Simulation summary

We ran PBEsol on the (010) surface of PtSeTe [Cm] (5.9 Å film) and found that its workfunction is 5.2 eV.